DFT results

When a (100)-oriented Cd₅TeS₄ surface (space group Cm, No. 8) is calculated with DD-RSH-CAM, as a correction to r2SCAN, the ionisation energy by DD-RSH-CAM at the most stable face is 6.08 eV and the electron affinity by DD-RSH-CAM is 4.38 eV.